* SnS in P4/m: r2SCAN+rVV10 shifted to the HSE06 gap calculated absorption edge offset above Eg 0.66 eV, direct-transition absorption onset at α = 10 × 10⁴ cm⁻¹ 2.39 eV, α at 589 nm (direct transitions only) 6.1 per μm, η_max of an ideal 0.5 μm thick solar cell (direct transitions only) 16.2 %
* monoclinic ErBr3 in C2/m, #12: HSE06 (remark: 4f levels left out) calculated band gap 4.92 eV
* La3Al3Ge2 in Cmcm: r²SCAN number of 5d electrons per lanthanum atom in filled states 2.2, lanthanum 5d band centre (filled states only, Fermi level at zero) -1.82 eV, number of 4f electrons per lanthanum atom in filled states 0.1, lanthanum 4f band centre (filled states only, Fermi level at zero) -1.69 eV, number of 3p electrons per aluminum atom in filled states 2.0, aluminum 3p band centre (filled states only, Fermi level at zero) -2.49 eV
* monoclinic LaPTe in P2_1/m, #11: r2SCAN+rVV10 calculated SOC-corrected band gap 0.00 eV
* orthorhombic ScO in Pmmn, #59: r²SCAN DOS at the Fermi level 0.21 per eV per atom
* trigonal PbMnVCl6 in P-31c, #163: r2SCAN+U+rVV10 total magnetic moment per atom 0.00 Bohr magnetons per atom
* TlHgScF6 in P312: r²SCAN conduction-band effective mass 1.10 mₑ
* tetragonal Sr2Pt4Zn3Al in P-4m2, #115: r²SCAN shear modulus μ 29.5 GPa, Young's modulus 80.6 GPa, ν 0.37, theoretical density 10.1 g/cm^3, bulk modulus B 100 GPa, AU 0.42
* tetragonal CaLa2Y2 in P4/mbm, #127: r²SCAN shortest La–Y distance 3.40 angstrom, Ca–Ca nearest-neighbor distance 3.72 angstrom
* monoclinic Cs3RbNp2Te6 in C2/m, #12: r2SCAN+rVV10 hole effective mass along the b axis 0.60 mₑ, mh* along c 2.2 mₑ
* orthorhombic Mg11Ir4In9 in Cmmm, #65: r²SCAN DOS at the Fermi level 0.32 per eV per atom
* RbZn4As3 in P4/mmm: r²SCAN number of 4p electrons per arsenic atom in filled states 4.7, occupied As 4p band center relative to the valence band maximum -2.82 eV
* ScPt9In2 in P4/mmm: r²SCAN unscreened Drude plasma energy 4.06 eV, minimum Drude plasma frequency over polarization directions 3.55 eV, lowest plasmon excitation energy 23.13 eV, percentage of solar radiation absorbed by an opaque slab 39 %, daylight transmission at 10 nm thickness 12 %, spectral width of the hyperbolic regime 0.00 eV
* TlY(AsO4)2 in I-4m2: r2SCAN shifted to the HSE06 gap refractive index in the long-wavelength limit 1.92, electronic dielectric constant 3.69, 589 nm refractive index 1.97, birefringence Δn at long wavelengths 0.082, birefringence at a wavelength of 589 nm 0.079, Abbe number (νd) 26
* cubic ScRuIrSi in F-43m, #216: r²SCAN shortest Ru–Si distance 2.64 angstrom, shortest Sc–Ir distance 2.64 angstrom, shortest Sc–Ru distance 2.64 angstrom
* tetragonal VRhGe in P4/nmm, #129: r²SCAN mean imaginary part of the interband dielectric function from 800 to 2500 nm 31